r2SCAN+rVV10 run on GeBr₂F₁₀(010) (P2₁/c), terminated by F over F and Br, from the bulk band edges finished: ionization potential (IP) = 8.51 eV
r2SCAN+rVV10 run on Ag₂InGaSe₄(110) (I-4), terminated by Se over AgIn, from the bulk band edges finished: ionization potential (IP) = 5.64 eV
hybrid DFT (HSE06) run on SrCaYBiO₆(001) (P-1), terminated by SrCaO₂ over O, from the bulk band edges finished: ionization potential (IP) = 5.78 eV
DFT (r2SCAN) run on BaCu2S2 (I4/mmm), (101) surface, ending in half a plane of Ba over Cu, from the bulk band edges finished: ionization potential (IP) = 2.44 eV